DFT results

1. rock-salt zinc oxide, under uniaxial strain of -1.5% in the [111] direction, other dimensions fixed: PBEsol calculated smallest valence-to-conduction band gap at the same k-point 2.262 eV [measured: unstrained ZnO (P63mc): band gap = 3.35 eV (300 K)]
2. TiCo3B (Pm-3m, no. 221), using the ZrCo3B cell parameters: rSCAN net magnetic moment μ 0.6 μB/atom
3. MAX-phase Ti2CGe, ε_biax = +1% in the (10-10) plane: PBEsol+DMFT maximum PM-phase persistent d-shell moment 0.072 μ_B, largest instantaneous d-shell magnetic moment 1.563 μ_B, quasiparticle mass enhancement 1.108
4. MnPtCoNi5 (P4/mmm, no. 123): PBEsol formation energy from the elements 0.0 eV per atom
5. PtSnSe (Pca2_1, no. 29): r2SCAN lowest zone-center optical phonon frequency (negative if imaginary) 81.85 cm^-1, average lattice thermal conductivity at 300 K 9.603 W/m-K, average lattice thermal conductivity of the isotopically pure crystal at 300 K 9.781 W/m-K
6. MnRu2Al (R-3m): r2SCAN atomic volume 13 A^3/atom
7. Sn2Ge5C (R3m, no. 160): r2SCAN atomic volume 22 A^3/atom
8. ZrNb3C3 (R3m): HSE03 (remark: doubtful: the average over energy may be far from the value at the Fermi level itself, and can even change the other way) density of electronic states g(E) within roughly 0.2 eV on either side of the Fermi level 0.605 states/eV per atom